Calculations on an O vacancy near the interface of amorphous La2O3 on amorphous SiO2 (5.8 Å into the amorphous SiO2 from interface 2, at a site bonded to 2 Si) with HISS (remark: one site in one model; a metastable level in HSE06; includes a wider rearrangement of the stack; not converged with the cell's size; an unsure charge correction; the same calculation in HSE06 missed its lab check) yield a +2/+1 trap level above the valence band edge of amorphous La2O3 of 5.12 eV.
Calculations on oxygen vacancy with 2 incorporated fluorine atoms near the interface of amorphous La2O3 on amorphous HfO2 (0.5 Å into the amorphous HfO2 from interface 1) with HSE06 hybrid DFT (remark: one site in one model; includes a wider rearrangement of the stack; involves a charge at which the stack's own anions bond to each other; its depth differs with its charge; this method missed its lab check) yield a +3/+2 trap level above the valence band edge of amorphous La2O3 of 1.07 eV and a +2/0 trap level above the valence band edge of amorphous La2O3 of 1.28 eV.